| Compound | Space group | Case | Theory | Result |
|---|---|---|---|---|
| YLuO3 (yttrium lutetium oxide) | P3m1 | -2% biaxial strain in the (0001) plane | r2SCAN | lattice parameter along the a axis 3.547 angstrom; c-axis lattice parameter 17.79 angstrom; mass density 8.017 g/cc; average nearest-neighbor distance 2.220 angstrom; distance from oxygen to the closest atom in its first coordination shell 2.135 angstrom; d_max from O to its first coordination shell 2.541 angstrom |
| Ni2TeCS2 | P21 | -0.5% biaxial strain in the (001) plane | PBE | density of states within about 0.4 eV of the Fermi energy 0.553 states/eV per atom; strain energy 0.400 meV atom⁻¹; average in-plane stress (tensile positive) -0.733 GPa |